Computed values

- NiPd5Al6 (Immm): r²SCAN CIELAB lightness L* 68, CIELAB a* (+ red, − green) 30, color parameter b* 6, C* 31
- Cu4Ag3 (C2/m): r²SCAN CIELAB lightness L* 88, CIELAB a* (+ red, − green) 3, color parameter b* 10, C* 10
- LaFe3Al2 (P6/mmm): r²SCAN CIELAB lightness L* 81, CIELAB a* (+ red, − green) -6, color parameter b* 5, C* 8
- Ti3AsN2 (P63/mmc): r²SCAN CIELAB lightness L* 84, CIELAB a* (+ red, − green) 3, color parameter b* 3, C* 4
- Ti4Ni3Rh (R-3m): r²SCAN CIELAB lightness L* 70, CIELAB a* (+ red, − green) 0.00, color parameter b* -11, C* 11
- SnAs2 (Pa-3): r²SCAN+rVV10 CIELAB lightness L* 77, CIELAB a* (+ red, − green) 2, color parameter b* 0.00, C* 3
- Zr3PtAu2Al3 (P-62m): r²SCAN CIELAB lightness L* 77, CIELAB a* (+ red, − green) 3, color parameter b* -2, C* 3
- NiPd2B (Pmma): r²SCAN CIELAB lightness L* 82, CIELAB a* (+ red, − green) -2, color parameter b* 5, C* 6
- MoCrAl2B2 (Amm2): r²SCAN CIELAB lightness L* 75, CIELAB a* (+ red, − green) 1, color parameter b* 2, C* 2
- BaCaMgSn2 (I-4m2): r²SCAN CIELAB lightness L* 73, CIELAB a* (+ red, − green) -1, color parameter b* 1, C* 1
- Mg3PdBi (P21/m): r²SCAN CIELAB lightness L* 80, CIELAB a* (+ red, − green) -2, color parameter b* 3, C* 3
- antiperovskite Fe3SnC: r²SCAN CIELAB lightness L* 73, CIELAB a* (+ red, − green) 0.00, color parameter b* 0.00, C* 0.00
- BaPd6In4 (P-6m2): r²SCAN CIELAB lightness L* 80, CIELAB a* (+ red, − green) 1, color parameter b* 5, C* 5
- La3Pt8Sb (R3m): r²SCAN CIELAB lightness L* 78, CIELAB a* (+ red, − green) 0.00, color parameter b* 0.00, C* 0.00
- Sr12Ag6In (Im-3): r²SCAN CIELAB lightness L* 81, CIELAB a* (+ red, − green) 1, color parameter b* 2, C* 2
- Er2Al3Ge4 (Cmce): r²SCAN CIELAB lightness L* 83, CIELAB a* (+ red, − green) 0.00, color parameter b* 1, C* 1